First-principles data

- Mo(110), with half a layer of O in threefold hollows (2×1), surface Mo atom (bonded to 2 O and 10 Mo, and to C of the adsorbate; 1.1 Å below the adsorbate-free surface's top heavy atom) beside intact adsorbed (benzene)(1,3-cyclohexadiene)ruthenium, coverage 0.89 per nm²: PBEsol ΔSCF on r2SCAN+rVV10 geometries (remark: its lab check passed, but had no case like this; partly dissociated, with a bond stretched by over 18%; at best metastable, as a reacted form is lower) BE(Mo 3d5/2) relative to the Fermi edge with single-line experimental calibration 228.31 eV, Mo 3d5/2 core-level shift with respect to the substrate line 0.41 eV
- bare CoSi2(111), ending in a Si-Co-Si trilayer, Mo atom (in F4Mo; bonded to 4 F, and to Co of the surface) of reacted MoF6 (split into F4Mo (on Co and Si) and 2 × F (on Si)), coverage 0.91 per nm²: RPBE ΔSCF on r2SCAN+rVV10 geometries (remark: its lab check passed, but had no case like this; its calibration, in a metal, may not carry over; other products may be lower; less sure for a transition metal in a compound) BE(Mo 3d5/2) relative to the Fermi edge with single-line experimental calibration 229.84 eV
- bare C54-TiSi2(001), Mo atom (in ClMoO2; bonded to 2 O and Cl, and to 2 Si and Ti of the surface) of reacted MoO2Cl2 (split into ClMoO2 (on Si and Ti) and Cl (on Ti)), coverage 0.64 per nm²: PBEsol ΔSCF on r2SCAN+rVV10 geometries (remark: its lab check passed, but had no case like this; the thin slab distorts; the surface is metastable, as it has a lower form; its calibration, in a metal, may not carry over; other products may be lower; less sure for a transition metal in a compound) BE(Mo 3d5/2) relative to the Fermi edge with single-line experimental calibration 228.48 eV
- bare TiO2 rutile (110) surface, Mo atom (in ClMoO2; bonded to 2 O and Cl, and to 3 O of the surface) of the adsorbed product of the step MoO2Cl2 → MoO2Cl* + Cl*, surface coverage 0.87 nm⁻²: r2SCAN ΔSCF on r2SCAN+rVV10 geometries (remark: its lab check passed, but had no case like this; its calibration, in a metal, may not carry over; the product may have lower forms; less sure, as electrons probably drifted into a level that the hole pulls down; functionals disagree widely; less sure for a transition metal in a compound) Mo 3d5/2 core ionization energy (relative to the vacuum level of the surface with no adsorbate, calibrated using one experimental peak) 238.28 eV